Calculated properties

At the HSE06+D3(BJ) level, a neutral missing Ta atom (v$_{\mathrm{Ta}}$) in TaSe$_{2}$H in R3m, no. 160 (28-atom supercell) (remark: doubtful: the moment doesn't fit the electron count, so bands are partly filled on this k-mesh) shows a calculated max. energy gap near E$_{F}$ of 1.193 eV, a calculated E$_{LUMO}$ − E$_{HOMO}$ of 0.000 eV, a total magnetic moment per cell of 0.750 μ_B and a max. atomic spin moment m$_{s}$ of 0.410 μ_B.